Compound & Symmetry & Method & Total magnetic moment per atom [μB/atom] \\
\hline
RuBe$_{2}$Zn & P4/mmm & r²SCAN & 0.00 \\
RbAu3Se2 & P-3m1 & r2SCAN+rVV10 & 0.00 \\